Simulation summary

formula & space group & functional & transverse wave speed c$_T$ in a polycrystalline solid [km/s] & Debye characteristic temperature from elastic data [K] \\
\hline
GaBP2 & P-4m2 & r²SCAN+D3(BJ) & 4.853 & 638.2 \\
VNbC2 & Fd-3m & PET-OMAD-S (machine-learned potential) & 4.706 & 726.0 \\
ordered Na$_{0.5}$Li$_{0.5}$S & P3m1 & MACE-MPA-0+D3(BJ) (machine-learned potential) & 2.484 & 313.6 \\
MgHg2ZnSe4 & I-42m & SevenNet-l3i5 (machine-learned potential) & 1.589 & 175.0 \\